Calculated properties

HSE06+D3 predicts that TiTe7S16 in No. 5 (without spin polarization) has a volume of 24.0 Å3/atom.

r2SCAN+D4 gives As2Se in P-3m1 a ΔEf of -0.05 eV/atom.

HSE06 gives ZrCuTlTe3 in No. 63 a computed band gap of 0.30 eV.

r2SCAN gives Pd6NaSi4 in No. 187 a computed band gap of 0.00 eV.

r2SCAN predicts that Ga2FeSe4 in No. 111 has an elastic shear modulus of 26 GPa and a Young modulus of 67 GPa.

evGW0 from r2SCAN predicts that Ag2Tl2GeTe4 in No. 42 has a smallest direct gap from eigenvalue self-consistent GW0 of 1.01 eV.

r2SCAN+U+rVV10 gives MoAs2O7 in No. 14 a computed smallest direct band-gap energy Eg,dir of 3.18 eV.

r2SCAN predicts that CuNiMg4 in No. 180 has a crystal density of 3.53 g/cc, a ΔE vs. competing phases of -5 meV/atom, a cohesion energy of 2.68 eV/atom and a density of states at the Fermi level of 0.38 per eV per atom.

r2SCAN predicts that the (010) surface of SmNiZn2 in Cmcm (no spin) has an E_vac − EF of 2.79 eV.

r2SCAN+rVV10 gives Bi2Sc4O in No. 139 a bulk modulus B of 82 GPa.

r2SCAN predicts that a single cobalt impurity atom in Hf4ScN5 in No. 166 has a change in supercell volume due to one Co atom of -2.4 Å³.

r2SCAN predicts that ScZr4N4 in I4/m has a ΔEf of -1.79 eV/atom.

PBEsol gives Nb7Ni6 in R-3m a ΔEf of -0.23 eV/atom.

r2SCAN gives an InCuPd2(100) slab in No. 139 an E_vac − EF of 4.40 eV.

r2SCAN+rVV10 predicts that ErTl7 in P4/mmm (no spin) (remark: 4f levels left out) has a computed band gap of 0.00 eV.

r2SCAN gives wurtzite BP in P63mc a ΔEf of -0.47 eV/atom. In experiments on BP (cubic, F-43m), the formation enthalpy is -115.5 kJ/mol, or -0.5985 eV/atom (298 K).